Crystal  System  Method  Remark  Stable defect charge from VBM to CBM of amorphous InGaZn$_4$O$_7$ [e]
O vacancy near the amorphous HfO$_2$/amorphous InGaZn$_4$O$_7$ interface  1.8 Å into the amorphous InGaZn4O7 from interface 1  HSE06 hybrid DFT  one site in one model; shallow levels aren't counted; a lower structure may be missing  2
O-deficient site (V_O) with added F close to the a-Al$_2$O$_3$/a-InGaZn$_4$O$_7$ interface  0.7 Å into the amorphous Al2O3 from interface 1  r2SCAN meta-GGA  one site in one model; shallow levels aren't counted  1